compound & space group & system & method & remark & result \\
\hline
CaMg3Zn & P21/m & (010) surface, 6.4 Å film & HISS & - & calculated band gap 0.00 eV \\
La₂Pd₂Ge & - & (100)-oriented film, ~11 Å thick, indexed on the ordered crystal's axes, outermost La replaced by Y & DFT-PBEsol & - & density of states N(E) averaged over approximately EF ± 0.2 eV 0.600 states/eV per atom \\
ZrNbCGe & P3̄m1 & neutral germanium antisite on the niobium site, 32-atom supercell & DFT-HSE06 & - & density of states N(E) averaged over approximately EF ± 0.4 eV 0.312 states/eV per atom \\
Li₄ZnN₂ & R3̄m & - & PET-OMAD-S+D3(BJ) (machine-learned potential) & - & C44 45.20 GPa; ν_VRH 0.217; longitudinal wave velocity of the polycrystalline aggregate 7.095 km/s; shear sound speed (polycrystalline) 4.265 km/s; θD from elastic constants 661.2 K \\
La₂Co₂Si & R3̄m & neutral lanthanum interstitial, 35-atom supercell & r2SCAN+SOC & - & density of states N(E) averaged over approximately EF ± 0.4 eV 0.940 states/eV per atom \\
MnFe4B2P & Fmmm & Ni substituting for Mn, 1 in 4 & DFT-PBEsol & - & density of states N(E) averaged over approximately EF ± 0.4 eV 0.854 states/eV per atom; spin polarization around the Fermi energy -24.37 %; total spin moment per cell 29.14 μB; maximum atom-resolved spin moment 1.938 μB \\
EuBrI & Pnma & neutral bromine vacancy, 24-atom supercell & HISS & - & calculated energy of the lowest unoccupied state relative to the highest occupied state 0.738 eV; total spin moment per cell 57 μB; maximum atom-resolved spin moment 7.025 μB \\
Cu₂GeS₂Se & Imm2 & copper-site zinc, substitution level 1/10 & r2SCAN+rVV10 & - & density of states N(E) averaged over approximately EF ± 0.4 eV 0.105 states/eV per atom \\
NbPtCu₄ & F4̄3m & neutral platinum vacancy, 24-atom supercell & AM05 & doubtful: the average over energy may be far from the value at the Fermi level itself, and can even change the other way & density of states N(E) averaged over approximately EF ± 0.4 eV 0.532 states/eV per atom \\
B₄PAs₂Sb & Pmm2 & neutral phosphorus vacancy, 32-site supercell, all Δμ = 0 relative to the elemental phases & vdW-DF-cx & doubtful: it includes the strain energy of another functional's geometry & E_f 5.75 eV \\
TaCo₄Ga₃ & I4/mmm & (100) surface, 4.1 Å thick & HISS & - & total magnetic moment per atom 0.73 Bohr magnetons per atom \\
Ga7SeN8 & Cm & middle pair & DFT (LDA) & doubtful: it includes the strain energy of another functional's geometry & pair association energy (negative favors association) -1.227 eV \\
Mg₂CuAs₂O₈ & P1̄ & (001) surface, 12.4 Å thick & HISS & - & maximum atom-resolved spin moment 0.794 μB \\
MgHf₄In₅ & P4/mmm & neutral oxygen interstitial, 40-atom supercell & DFT-r2SCAN & - & displacement d_max of the most displaced host atom 0.226 angstrom \\
MgSc₂Pd₄Sn & R3̄m & neutral scandium antisite on the palladium site (next to 3 Mg, 6 Pd, 4 Sc and 1 Sn), 32-site supercell, all Δμ = 0 relative to the elemental phases & PET-OMat-S (machine-learned potential) & - & E_f 1.47 eV \\
MoGeSi & P4/nmm & - & r2SCAN+SOC & - & density of states N(E) averaged over approximately EF ± 0.2 eV 0.120 states/eV per atom \\